Simulation summary

At the HSE06 ΔSCF on r2SCAN+rVV10 geometries level, a surface O atom (bonded to 3 Hf; 3.9 Å below the adsorbate-free surface's top heavy atom) beside reacted WCl6 (split into Cl5W (on Hf and O) and Cl (on Hf)) on a-HfO2 functionalized with OH at 6.7 groups/nm² (coverage 0.84 per nm²) (remark: its lab check passed, but had no case like this; one small patch, and a learned potential made the glass; other products may be lower) shows a BE(O 1s) relative to E_vac of the surface prior to adsorption (single-line experimental calibration) of 534.14 eV and an E_B(O 1s) − E_B(substrate O 1s) of -0.21 eV.